Simulation summary

| Compound | Space group | System | experiment | Theory | Remark | Static relative permittivity |
|---|---|---|---|---|---|---|
| TlIrZrMg | F-43m | - | - | LDA | doubtful | 37.7 |
| HfZnN2 | I-42d | - | - | PBEsol | - | 11.8 |
| Rb2K2BeAsP | R3m | -2% uniaxial strain along [11-20] | - | r²SCAN | - | 7.8 |
| PNO | I212121 | - | - | r²SCAN | - | 6.0 |
| ZnK2Cs2Sb2 | R-3m | - | - | PBEsol | doubtful | 8.9 |
| SiO2 | Cc | - | SiO2 (amorphous, vitreous silica): static permittivity 3.8 (293 K) | r²SCAN | - | 3.8 |
| ScSb3S6 | R-3 | - | - | PBEsol | - | 30.4 |
| AlGa3InP5 | Cm | - | - | PBEsol | - | 12.6 |
| NiAs-type MgSe | - | - | - | r²SCAN | - | 14.8 |
| SnLi2BeS4 | I-4 | - | - | PBEsol | - | 8.0 |
| Ag2Sc2S3Se | C2 | +2% biaxial strain in the (001) plane | - | r²SCAN | - | 9.1 |
| Li3PS4 | I-42m | - | - | r²SCAN | - | 6.6 |